| compound | symmetry | case | method | result |
|---|---|---|---|---|
| rhombohedral GeNi4Si3 | R3, no. 146 | biaxially strained by -1% in the (0001) plane | PBE | lattice constant a 6.374 Å; lattice constant c 8.108 Å; density 6.839 g/cm³; mean distance to the nearest neighbour 2.380 Å; shortest distance from Ge to its first shell of neighbours 2.476 Å; longest distance from Ge to its first shell of neighbours 2.482 Å |
| orthorhombic Cu3O5Sr2 | Immm, no. 71 | - | PBEsol | lattice constant a 3.410 Å; lattice constant b 3.914 Å; lattice constant c 18.35 Å; density 6.045 g/cm³; mean distance to the nearest neighbour 2.071 Å; shortest distance from Sr to its first shell of neighbours 2.586 Å |